Simulation summary

At the r²SCAN+rVV10 level, Sb single atom on defective free-standing 1H-WSe₂ monolayer with one missing W atom (at its adsorption site for approach from above) (remark: this method missed its lab check) shows a height above the mid-plane of the sheet of 2.74 angstrom.